r²SCAN predicts that PaCuGe in P63/mmc has a shear modulus of 78 GPa and a Young's modulus of 196 GPa.

r2SCAN+rVV10 gives K2(NO3)(N3) in Pmn21 a shear modulus of 17 GPa and a Young's modulus of 42 GPa.

r²SCAN predicts that Ti5O in Immm has a shear modulus of 52 GPa and a Young's modulus of 140 GPa.

r²SCAN predicts that sodium disilicate (Na2Si2O5) in P21/c has a shear modulus of 37 GPa and a Young's modulus of 88 GPa. Experimentally, Na2Si2O5 (amorphous) has a shear modulus of 22.9 GPa and a Young's modulus of 60.3 GPa.

r2SCAN+rVV10 gives BiInSi2Te6 in P312 a shear modulus of 14 GPa and a Young's modulus of 35 GPa.

r²SCAN gives Ba3RuH6O in P4/mbm a shear modulus of 31 GPa and a Young's modulus of 79 GPa.

r²SCAN predicts that ZnSc8Hf7N16 in R-3m has a shear modulus of 174 GPa and a Young's modulus of 420 GPa.

r²SCAN predicts that Mn2Al8C5 in R-3m has a shear modulus of 83 GPa and a Young's modulus of 203 GPa.